Simulation summary

According to LDA, Ag<sub>3</sub>Cu<sub>3</sub>Sn<sub>2</sub> [#25] ((001) in-plane biaxial strain of +2%) has a volume of 15.8 Å³/atom.